DFT results

When orthorhombic CaScPt₂Ga₄ (Amm2, orthorhombic) is calculated with r2SCAN, the elastic constant (C44) is 35.1 GPa, the elastic constant (C55) is 58.3 GPa and the elastic constant (C66) is 76.8 GPa.
When tetragonal Mg₃PdPt₁₂ (P4/mmm, tetragonal) is calculated with r2SCAN, the elastic constant (C11) is 296 GPa, the elastic constant (C12) is 180 GPa, the elastic constant (C13) is 176 GPa, the elastic constant (C33) is 299 GPa, the elastic constant (C44) is 104 GPa and the elastic constant (C66) is 114 GPa.
When orthorhombic Hf₃Co₂Si₃ (Cmcm, orthorhombic) is calculated with r2SCAN, the elastic constant (C44) is 105 GPa, the elastic constant (C55) is 125 GPa and the elastic constant (C66) is 136 GPa.
When monoclinic Ti₂NiSb (P2₁/m, monoclinic) is calculated with r2SCAN, the elastic constant (C44) is 90.1 GPa, the elastic constant (C55) is 50.8 GPa, the elastic constant (C66) is 74.2 GPa, the elastic constant (C15) is -24.6 GPa, the elastic constant (C25) is 13.0 GPa and the elastic constant (C35) is -15.1 GPa.
We ran r2SCAN on tetragonal LaPd₂PtP (P4/nmm, tetragonal) and found that its elastic constant (C11) is 193 GPa, its elastic constant (C12) is 89.3 GPa, its elastic constant (C13) is 117 GPa, its elastic constant (C33) is 219 GPa, its elastic constant (C44) is 52.9 GPa and its elastic constant (C66) is 50.2 GPa.
We ran r2SCAN on orthorhombic Gd₂ZrO₅ (Cmcm, orthorhombic) and found that its elastic constant (C11) is 213 GPa, its elastic constant (C12) is 118 GPa, its elastic constant (C13) is 86.3 GPa, its elastic constant (C22) is 256 GPa, its elastic constant (C23) is 92.4 GPa and its elastic constant (C33) is 246 GPa.
We ran r²SCAN+U on Cr2V4O13 (P21/c) and found that its elastic constant (C44) is 24.5 GPa, its elastic constant (C55) is 30.3 GPa, its elastic constant (C66) is 50.8 GPa, its elastic constant (C15) is 20.3 GPa, its elastic constant (C25) is 15.6 GPa and its elastic constant (C35) is 27.3 GPa.
When orthorhombic ZrFeAl₄ (Pmma, orthorhombic) is calculated with r2SCAN, the elastic constant (C44) is 87.2 GPa, the elastic constant (C55) is 62.9 GPa and the elastic constant (C66) is 95.8 GPa.
When RbSn2(PO4)3 (R-3) is calculated with r2SCAN, the elastic constant (C15) is 1.5 GPa.
When tetragonal ZnInAlS₄ (I4̄, tetragonal) is calculated with r2SCAN, the elastic constant (C11) is 67.3 GPa, the elastic constant (C12) is 41.2 GPa, the elastic constant (C13) is 32.5 GPa, the elastic constant (C33) is 64.3 GPa, the elastic constant (C44) is 34.6 GPa and the elastic constant (C66) is 44.1 GPa.
We ran r2SCAN on orthorhombic TiCuAu₄ (Pmmm, orthorhombic) and found that its elastic constant (C44) is 55.6 GPa, its elastic constant (C55) is 40.8 GPa and its elastic constant (C66) is 80.1 GPa.
When monoclinic La₄RhIr₂ (C2/m, monoclinic) is calculated with r2SCAN, the elastic constant (C44) is 19.0 GPa, the elastic constant (C55) is 14.2 GPa, the elastic constant (C66) is 22.8 GPa, the elastic constant (C15) is -4.7 GPa, the elastic constant (C25) is -3.3 GPa and the elastic constant (C35) is -2.9 GPa.
When monoclinic C₉H₁₄O₅ (P2₁, monoclinic) is calculated with r²SCAN+rVV10, the elastic constant (C11) is 20.8 GPa, the elastic constant (C12) is 2.7 GPa, the elastic constant (C13) is 9.7 GPa, the elastic constant (C22) is 24.6 GPa, the elastic constant (C23) is 7.9 GPa and the elastic constant (C33) is 21.6 GPa.
When MnNi4Si (C2/m) is calculated with r2SCAN, the elastic constant (C46) is -6.1 GPa.
When monoclinic CuMnP₂O₇ (C2, monoclinic) is calculated with r²SCAN+U (remark: elastically unstable), the elastic constant (C11) is 169 GPa, the elastic constant (C12) is 67.3 GPa, the elastic constant (C13) is 83.5 GPa, the elastic constant (C22) is 228 GPa, the elastic constant (C23) is 125 GPa and the elastic constant (C33) is 195 GPa.
When BaRh2In9 (P6/mmm) is calculated with r2SCAN, the elastic constant (C11) is 114 GPa, the elastic constant (C12) is 57.3 GPa, the elastic constant (C13) is 38.0 GPa, the elastic constant (C33) is 90.7 GPa and the elastic constant (C44) is 37.9 GPa.
When rhombohedral MgIr₃Si₇ (R3̄c, rhombohedral) is calculated with r2SCAN, the elastic constant (C11) is 311 GPa, the elastic constant (C12) is 120 GPa, the elastic constant (C13) is 118 GPa, the elastic constant (C33) is 315 GPa, the elastic constant (C44) is 80.4 GPa and the elastic constant (C14) is -8.4 GPa.
We ran r2SCAN on orthorhombic YPdGa (Pnma, orthorhombic) and found that its elastic constant (C44) is 44.7 GPa, its elastic constant (C55) is 11.5 GPa and its elastic constant (C66) is 22.9 GPa.
We ran r2SCAN on monoclinic Mg₃MnS₄ (P2/c, monoclinic) and found that its elastic constant (C44) is 52.9 GPa, its elastic constant (C55) is 53.1 GPa, its elastic constant (C66) is 54.7 GPa, its elastic constant (C15) is 2.0 GPa, its elastic constant (C25) is -2.4 GPa and its elastic constant (C35) is 0.1 GPa.
When hexagonal Ni₃Pd (P6₃/mmc, hexagonal) is calculated with r2SCAN, the elastic constant (C11) is 336 GPa, the elastic constant (C12) is 155 GPa, the elastic constant (C13) is 118 GPa, the elastic constant (C33) is 341 GPa and the elastic constant (C44) is 42.7 GPa.
When orthorhombic Ba₄Y₂Cu₅FeO₁₄ (Cmmm, orthorhombic) is calculated with r²SCAN+U, the elastic constant (C44) is 45.2 GPa, the elastic constant (C55) is 96.3 GPa and the elastic constant (C66) is 58.8 GPa.
We ran r2SCAN on Mg3NiCu2 (Cmmm) and found that its elastic constant (C44) is 70.4 GPa, its elastic constant (C55) is 70.6 GPa and its elastic constant (C66) is 11.9 GPa.
When monoclinic C₁₃H₁₁ClO₃ (P2₁, monoclinic) is calculated with r²SCAN+rVV10, the elastic constant (C11) is 17.2 GPa, the elastic constant (C12) is 7.4 GPa, the elastic constant (C13) is 11.6 GPa, the elastic constant (C22) is 18.1 GPa, the elastic constant (C23) is 10.7 GPa and the elastic constant (C33) is 18.0 GPa.
When CsSbO(OH)4 (P-1) is calculated with r2SCAN, the elastic constant (C44) is 9.6 GPa, the elastic constant (C55) is 11.8 GPa, the elastic constant (C66) is 7.0 GPa, the elastic constant (C14) is -0.5 GPa, the elastic constant (C15) is 0.3 GPa and the elastic constant (C16) is 1.8 GPa.